First-principles data

crystal	space group	functional	surface energy [J/m^2]
ScRh₂Cd (331) surface	#225	DFT-r2SCAN	1.75
Nb₁₀Ge₇ (21̄1̄2) surface	#162	DFT-r2SCAN	1.83
γ-titanium aluminide (101) surface	-	r2SCAN+rVV10	2.06
Ca₂Pt₈P (140) surface	#38	DFT-r2SCAN	1.53
BaPd₆Ga₄ (202̄1) surface	#187	DFT-r2SCAN	1.01
CaMgF₄ (021) surface	#15	DFT-r2SCAN	0.54
Zr₅N₂ (100) surface	#15	r2SCAN+rVV10	2.20
zirconium diarsenide (210) surface	#62	DFT-r2SCAN	0.98